Computed values

With r²SCAN+D3(BJ), we obtain for Mg5Sc6Al (Cmmm) a DOS near E_F (about ±0.4 eV) of 0.876 states/eV per atom. With TASK, we obtain for Ti substituting for Hf (3-fold site) in Hf4CrN3 (No. 194) (12.5% Ti) (remark: doubtful) a DOS near E_F (about ±0.4 eV) of 0.344 states/eV per atom, a near-E_F spin polarization of 24.22 %, a net spin magnetic moment per cell of 6.126 Bohr magnetons and a highest spin moment of any atom of 3.553 Bohr magnetons.